crystal  space group  functional  result
CsMnScS3  Cmcm  r²SCAN+rVV10  mean atoms-in-molecules (AIM) charge on Cs 0.82 e; mean atoms-in-molecules (AIM) charge on Mn 1.12 e; mean atoms-in-molecules (AIM) charge on Sc 1.87 e; mean atoms-in-molecules (AIM) charge on S -1.27 e
Ba2LuAlSe5  P-1, No. 2  r²SCAN+rVV10  mean atoms-in-molecules (AIM) charge on Ba 1.47 e; mean atoms-in-molecules (AIM) charge on Lu 1.92 e; mean atoms-in-molecules (AIM) charge on Al 2.23 e; mean atoms-in-molecules (AIM) charge on Se -1.42 e
TaNb2Rh3  P4/mmm  r2SCAN  mean atoms-in-molecules (AIM) charge on Ta 1.10 e; mean atoms-in-molecules (AIM) charge on Nb 1.03 e; mean atoms-in-molecules (AIM) charge on Rh -1.05 e
ZrNi2ZnAl4  I4/mmm, No. 139  r2SCAN  mean atoms-in-molecules (AIM) charge on Zr 1.07 e; mean atoms-in-molecules (AIM) charge on Ni -2.32 e; mean atoms-in-molecules (AIM) charge on Zn -0.71 e; mean atoms-in-molecules (AIM) charge on Al 1.07 e
PrCo3Ga2  P6/mmm, No. 191  r2SCAN  mean atoms-in-molecules (AIM) charge on Pr 1.42 e; mean atoms-in-molecules (AIM) charge on Co -0.37 e; mean atoms-in-molecules (AIM) charge on Ga -0.16 e
BaPr2ZnO5  I4/mcm, No. 140  r2SCAN  mean atoms-in-molecules (AIM) charge on Ba 1.55 e; mean atoms-in-molecules (AIM) charge on Pr 2.14 e; mean atoms-in-molecules (AIM) charge on Zn 1.20 e; mean atoms-in-molecules (AIM) charge on O -1.41 e
La3Ge5  P-62c  r2SCAN  mean atoms-in-molecules (AIM) charge on La 1.42 e; mean atoms-in-molecules (AIM) charge on Ge -0.85 e
Cs4Ru2OCl10  Pbca, No. 61  r²SCAN+rVV10  mean atoms-in-molecules (AIM) charge on Cs 0.87 e; mean atoms-in-molecules (AIM) charge on Ru 1.50 e; mean atoms-in-molecules (AIM) charge on O -0.72 e; mean atoms-in-molecules (AIM) charge on Cl -0.58 e